## a single Mo adatom on one layer of pseudomorphic Pd on Cu(100)
r²SCAN+rVV10 results
remark: the adatom is metastable, as it's lower once it enters or rearranges the surface; the adatom is partly embedded, or the surface buckles under it; probably depends on the cell's size; functionals disagree on its spin; the added element's arrangement is assumed
ΔEex (exchange with a surface atom): -1.096 eV